Simulation summary

## CH5PO3N2 in P-1, #2
r2SCAN+rVV10 results
electron density of states mass: 2.9 m_e
effective density of conduction states at 300 K: 1.2e+20 per cm³
distance to the next conduction band: 0.21 eV
hole mass: 3.4 m_e
hole density of states mass: 6.2 m_e
effective density of valence states at 300 K: 3.9e+20 per cm³

## La3Pt3Ge in C2/m
r²SCAN results
states at Fermi level with spin-orbit coupling: 0.71 per eV per atom

## ZnNaCsH4 in P21/m, #11
r²SCAN results
field gradient Vzz (Cs): 5.60 ×10²¹ V/m²
field gradient's asymmetry (Cs): 0.73
quadrupole coupling size (Cs): 0.464 MHz
highest NQR line (Cs): 0.094 MHz
field gradient Vzz (Na): -0.43 ×10²¹ V/m²
field gradient's asymmetry (Na): 0.72

## gamma-disodium hexafluorozirconate
r²SCAN results
mean Bader basin volume (Na): 8.1 Å³
mean Bader basin volume (Zr): 9.8 Å³
mean Bader basin volume (F): 15.3 Å³